- Sr5AsP7 [Cm, #8]: LDA (remark: doubtful: it includes the strain energy of another functional's geometry) energy of formation -0.92 eV/atom
- NbO [Pm-3m], +0.5% uniaxial strain along [111]: PBEsol (remark: without LO-TO splitting) top optical phonon 506 cm-1
- Y4S2TeSeH4 [C2/m, #12]: PBEsol hole mass (harmonic mean over directions) 0.211 m_e, shear modulus (Hill average) 68.96 GPa, Young's modulus (Hill average) 164.5 GPa, Poisson's ratio (Hill average) 0.193, longitudinal speed of sound in a polycrystal 5.766 km/s
- Cu5Si [P-62m, #189], uniaxial ε_[11-20] = -3%, ε_⊥ = 0: HSE06 (remark: without LO-TO splitting) top optical phonon 286 cm-1